a single Sb adatom on Mo(211); RPBE (remark: the same calculation in r2SCAN+rVV10 missed its lab check on barriers); hopping diffusion barrier in the easiest direction: 0.442 eV; hopping diffusion barrier in the second easiest direction: 1.324 eV; barrier for exchange with a surface atom: 1.527 eV
one Ti atom adsorbed on the Cu(100) slab with an applied equibiaxial tensile strain of 1.5%; RPBE (remark: not checked against measurements); hopping diffusion barrier in the easiest direction: 0.457 eV; barrier for exchange with a surface atom: 0.453 eV
lone C ad-atom on Au(111); r2SCAN+rVV10 (remark: this method missed its lab check on barriers); hopping diffusion barrier in the easiest direction: 0.544 eV